Computed values

2H-MoSe2 (P63/mmc) with Si on 2.08% of the Se sites (6.7×10²⁰ cm⁻³), bulk layered crystal, periodic array of neutral dopants, at the undoped r2SCAN+rVV10 lattice, no spin-orbit coupling
functional: LAK on r2SCAN+rVV10 geometries
remark: not checked against measurements
shift of the valence band edge on doping (aligned at the host's cores): -0.053 eV
spectral weight kept by the valence band edge: 89 %
share of the valence band edge on Si: 1.1 %
shift of the conduction band edge on doping (aligned at the host's cores): 0.017 eV
spectral weight kept by the conduction band edge: 95 %
share of the conduction band edge on Si: 0.1 %

γ-InSe:Sn (R3m) with 3.12% of In replaced by Sn (5.3 × 10^20 cm^-3), bulk layered crystal, periodic array of neutral dopants, site beside 3 Se and 1 In (in its layer's upper half, along z), at the undoped r2SCAN+rVV10 lattice, site symmetry m, no spin-orbit coupling
functional: r2SCAN on r2SCAN+rVV10 geometries
remark: not checked against measurements; another form is close in energy, and other methods may prefer it; its carriers are neither clearly free nor bound
shift of the valence band edge on doping (aligned at the host's cores): -0.022 eV
spectral weight kept by the valence band edge: 98 %
share of the valence band edge on Sn: 0.6 %
spin splitting of the valence band edge (minority minus majority): 0.010 eV

cubic SrTiO3 (Pm-3m) with Mo/(Mo+Ti) = 12.5% (2.1×10²¹ cm⁻³), periodically repeated neutral dopants, lattice constants fixed at the undoped r2SCAN values, no SOC
functional: TASK on r2SCAN geometries
remark: not checked against measurements; its carriers are neither clearly free nor bound
shift of the valence band edge on doping (aligned at the host's cores): -0.117 eV
spectral weight kept by the valence band edge: 100 %
share of the valence band edge on Mo: 0.0 %
spin splitting of the valence band edge (minority minus majority): -0.008 eV

4H-SiC (P63mc) with a substitutional Mg concentration of 3.0×10²¹/cm³ (6.25% of C lattice sites), periodic array of neutral dopants, site beside 4 Si (quasi-cubic), at the undoped r2SCAN lattice, site symmetry 1, no spin-orbit coupling
functional: HSE06 on r2SCAN geometries
remark: not checked against measurements; the structure may be peculiar to so small a cell; another form is close in energy, and other methods may prefer it
shift of the valence band edge on doping (aligned at the host's cores): -0.229 eV
spectral weight kept by the valence band edge: 76 %
share of the valence band edge on Mg: 0.1 %

Zn2SnO4 (P4122) with Ge on 12.5% of the Zn sites (3.1×10²¹ cm⁻³), periodic array of neutral dopants, site beside 4 O, at the undoped r2SCAN lattice, site symmetry 2, no spin-orbit coupling
functional: DFT-r2SCAN
remark: not checked against measurements; another form is close in energy, and other methods may prefer it
shift of the valence band edge on doping (aligned at the host's cores): -0.029 eV
spectral weight kept by the valence band edge: 92 %
share of the valence band edge on Ge: 0.2 %

In2O3 in the Ia-3 structure with 1.56% substitution of In by Pb (4.8×10²⁰ cm⁻³), r2SCAN cell dimensions of the dopant-free crystal, periodic neutral dopants on 6-coordinate sites with O ligands, local point group 2, spin-orbit effects excluded
functional: LAK on r2SCAN geometries
remark: not checked against measurements; another form is close in energy, and other methods may prefer it
shift of the valence band edge on doping (aligned at the host's cores): -0.019 eV
spectral weight kept by the valence band edge: 99 %
share of the valence band edge on Pb: 0.0 %
shift of the conduction band edge on doping (aligned at the host's cores): -0.156 eV
spectral weight kept by the conduction band edge: 91 %
share of the conduction band edge on Pb: 6.9 %

cubic ZnS (F-43m) with Al/(Al+Zn) = 6.25% (1.6×10²¹ cm⁻³), periodically repeated neutral dopants, lattice constants fixed at the undoped r2SCAN values, no SOC
functional: TASK on r2SCAN geometries
remark: not checked against measurements
shift of the valence band edge on doping (aligned at the host's cores): -0.125 eV
spectral weight kept by the valence band edge: 94 %
share of the valence band edge on Al: 0.2 %
shift of the conduction band edge on doping (aligned at the host's cores): -0.123 eV
spectral weight kept by the conduction band edge: 100 %
share of the conduction band edge on Al: 2.2 %

AlSb:S (F-43m, N_S = 5.4×10²⁰ cm⁻³, 3.12% of Sb sites), periodically repeated neutral impurity, at the pure host's r2SCAN+rVV10 lattice constants, SOC not included
functional: TASK on r2SCAN geometries
remark: not checked against measurements; its carriers are neither clearly free nor bound
shift of the valence band edge on doping (aligned at the host's cores): -0.053 eV
spectral weight kept by the valence band edge: 95 %
share of the valence band edge on S: 0.6 %

Zn2SnO4 (P4122) with 25% Zr substitution for Sn (3.1×10²¹ cm⁻³), periodically repeated neutral dopants, lattice constants fixed at the undoped r2SCAN values, no SOC
functional: HSE06 on r2SCAN geometries
remark: not checked against measurements
shift of the valence band edge on doping (aligned at the host's cores): -0.012 eV
spectral weight kept by the valence band edge: 98 %
share of the valence band edge on Zr: 0.2 %
shift of the conduction band edge on doping (aligned at the host's cores): 0.318 eV
spectral weight kept by the conduction band edge: 88 %
share of the conduction band edge on Zr: 1.2 %

Ge-doped AlSb (F-43m, 6.25% of Sb sites substituted, 1.1×10²¹ cm⁻³), periodically repeated neutral impurity, at the pure host's r2SCAN+rVV10 lattice constants, SOC not included
functional: HSE06 on r2SCAN geometries
remark: not checked against measurements
shift of the valence band edge on doping (aligned at the host's cores): 0.141 eV
spectral weight kept by the valence band edge: 99 %
share of the valence band edge on Ge: 5.6 %
shift of the conduction band edge on doping (aligned at the host's cores): 0.069 eV
spectral weight kept by the conduction band edge: 100 %
share of the conduction band edge on Ge: 1.5 %

InGaZnO4 (R3m) with Nb on 6.25% of the In sites (7.7×10²⁰ cm⁻³), crystal with Ga and Zn in separate layers, periodic array of neutral dopants, at the undoped r2SCAN lattice, site symmetry 3m, no spin-orbit coupling
functional: TASK on r2SCAN geometries
remark: not checked against measurements; another form is close in energy, and other methods may prefer it; dopant states pin the Fermi level, so the carrier count is an estimate
shift of the valence band edge on doping (aligned at the host's cores): 0.010 eV
spectral weight kept by the valence band edge: 99 %
share of the valence band edge on Nb: 0.0 %
spin splitting of the valence band edge (minority minus majority): 0.000 eV
shift of the conduction band edge on doping (aligned at the host's cores): 0.049 eV
spectral weight kept by the conduction band edge: 62 %

Zr-doped GaN (P63mc, 6.25% of Ga sites substituted, 2.7×10²¹ cm⁻³), periodically repeated neutral dopants, lattice constants fixed at the undoped r2SCAN values, no SOC
functional: DFT-r2SCAN
remark: not checked against measurements; dopant states pin the Fermi level, so the carrier count is an estimate
shift of the valence band edge on doping (aligned at the host's cores): -0.122 eV
spectral weight kept by the valence band edge: 84 %
share of the valence band edge on Zr: 0.3 %
spin splitting of the valence band edge (minority minus majority): 0.002 eV
shift of the conduction band edge on doping (aligned at the host's cores): -0.028 eV
spectral weight kept by the conduction band edge: 95 %